| compound | space group | method | principal EFG component Vzz at the Al site [×10²¹ V/m²] | ηQ(Al) | magnitude of CQ(Al) [MHz] | highest Al NQR frequency [MHz] |
|---|---|---|---|---|---|---|
| PtAlSe4 | P2/m | r2SCAN+rVV10 | 1.21 | 0.77 | 4.30 | 1.18 |